Simulation summary

1. Ni7Pt [Fm-3m], neutral Ni vacancy, site 4a at 0 0 0, Ni-rich: r2SCAN formation energy 1.39 eV
2. LiZn(CO3)(OH) [Pmn21], neutral Li vacancy, Li-rich: r2SCAN formation energy 5.43 eV
3. LuNb<sub>6</sub>Cl<sub>18</sub> [R-3], neutral Lu vacancy (V<sub>Lu</sub>), lutetium chemical potential at its upper limit: r2SCAN+rVV10 formation energy 8.07 eV
4. Ni<sub>3</sub>P [I-4], neutral Ni vacancy (V<sub>Ni</sub>), Wyckoff position 8g (0.03, 0.13, 0.23), Ni-rich limit: r2SCAN formation energy 0.69 eV
5. double perovskite Ba<sub>2</sub>InNbO<sub>6</sub>, neutral Ba vacancy (V<sub>Ba</sub>), barium chemical potential at its upper limit: r2SCAN formation energy 9.76 eV
6. La3BiO6 [R-3], neutral O vacancy, site 18f at 0.03 0.22 0.4, O-rich: r2SCAN formation energy 4.58 eV
7. CaAl2O4 [P63], neutral Ca vacancy, site 2b at 1/3 2/3 0.57, Ca-rich: r2SCAN formation energy 10.31 eV
8. tetragonal Fe<sub>2</sub>B [I4/mcm], neutral Fe vacancy (V<sub>Fe</sub>), iron chemical potential at its upper limit: r2SCAN formation energy 2.13 eV